formula, space group, case, method, remark, result
MoSi2-type Ti2Pd, I4/mmm, -0.75% biaxial strain in the (001) plane, MEAM (force field), doubtful: it relaxed to a cell whose proportions differ from the given one's by over 8%, elastic strain energy 0.684 meV atom⁻¹; direction-averaged in-plane stress σip (positive for tension) -0.897 GPa
sphalerite (ZnS), -, "under uniaxial strain of +3% in the [001] direction, other dimensions fixed", Stillinger-Weber (force field), -, elastic strain energy 5.185 meV atom⁻¹; uniaxial tensile stress (negative in compression) 2.733 GPa
ZnTe, F-43m, -1.5% biaxial strain in the (001) plane, PET-OMAD-S (machine-learned potential), -, elastic strain energy 2.620 meV atom⁻¹; direction-averaged in-plane stress σip (positive for tension) -1.009 GPa
zinc-blende ZnSe, "F-43m, #216", -1% (111) biaxial strain, LAK, -, elastic strain energy 2.625 meV atom⁻¹; direction-averaged in-plane stress σip (positive for tension) -1.444 GPa
ordered Ge0.75Si0.25, "P-4m2, #115", "(001) plane strained biaxially by +3%, remaining dimensions unchanged", MACE-MPA-0 (machine-learned potential), -, elastic strain energy 19.95 meV atom⁻¹; direction-averaged in-plane stress σip (positive for tension) 4.343 GPa
B1 MgO, -, +1% (110) biaxial strain, rigid-ion Morse (force field), -, elastic strain energy 1.982 meV atom⁻¹; direction-averaged in-plane stress σip (positive for tension) 3.291 GPa
L11 PtCu, "R-3m, #166", uniaxial strain ∥ [0001]: +3%, SevenNet-0 (machine-learned potential), -, elastic strain energy 8.473 meV atom⁻¹; uniaxial tensile stress (negative in compression) 6.109 GPa
α-GeTe, R3m, "+2% biaxial strain in the (0001) plane, other dimensions held", rSCAN, -, elastic strain energy 7.454 meV atom⁻¹; direction-averaged in-plane stress σip (positive for tension) 2.048 GPa